DFT results

Crystal; Space group; Case; Functional; Remark; Result
Zr₃GeO₈; No. 121; Ga substitutional on Zr (4-fold site), 1 of 12 replaced; SCAN+rVV10; -; "net μ_spin per cell 0.999 μB; highest spin moment of any atom 0.092 μB"
Sb₈Te₃; No. 12; S substitutional on Te (6-fold site), 1 of 9 replaced; DFT-r2SCAN; doubtful: it includes the strain energy of another functional's geometry; substitutional energy 0.00 eV
TiPtGa; No. 194; (112̄0) surface plane, film 8.7 angstroms in thickness; r²SCAN+rVV10; -; calculated E_gap 0.00 eV
ThAu₂In; -; (110)-oriented film, film thickness ~12 Å; DFT-PBEsol; -; "unit-cell parameter a 5.001 angstrom; length of lattice vector b 7.073 angstrom; mean nearest-neighbour distance 3.007 angstrom; vertical distance between the top and bottom atoms 10.27 angstrom"